Calculated properties

r2SCAN+rVV10 gives a 5-layer stack of MoS2 in AbA BcB CbC BaB AbA stacking (sites lettered from the bottom, anions in capitals) (remark: not checked against measurements) a mean electrostatic potential at layer 2's atoms minus layer 1's (from the bottom) of -47.4 mV, an electron transfer upward from layer 1 to layer 2 of 1.69 ×10¹² cm⁻², a mean electrostatic potential at layer 3's atoms minus layer 2's (from the bottom) of -0.7 mV, an electron transfer upward from layer 2 to layer 3 of -0.05 ×10¹² cm⁻², a mean electrostatic potential at layer 4's atoms minus layer 3's (from the bottom) of -56.0 mV and an electron transfer upward from layer 3 to layer 4 of 1.78 ×10¹² cm⁻².
rev-vdW-DF2 with spin-orbit coupling predicts that a 5-layer stack of BN in Ab Ca Ab Bc Ca stacking (stacking notation starts at the bottom, capitals mark anions) (remark: not checked against measurements) has a mean electrostatic potential at layer 2's atoms minus layer 1's (from the bottom) of -102.9 mV, a mean electrostatic potential at layer 3's atoms minus layer 2's (from the bottom) of 137.7 mV, a mean electrostatic potential at layer 4's atoms minus layer 3's (from the bottom) of 140.2 mV and a mean electrostatic potential at layer 5's atoms minus layer 4's (from the bottom) of 108.1 mV.
optB86b-vdW gives a 5-layer stack of WSe2 in AbA CaC AcA CaC AcA stacking (stacking notation starts at the bottom, capitals mark anions) (remark: not checked against measurements) a mean electrostatic potential at layer 2's atoms minus layer 1's (from the bottom) of 57.6 mV, a mean electrostatic potential at layer 3's atoms minus layer 2's (from the bottom) of 0.7 mV, a mean electrostatic potential at layer 4's atoms minus layer 3's (from the bottom) of -0.1 mV and a mean electrostatic potential at layer 5's atoms minus layer 4's (from the bottom) of -8.8 mV.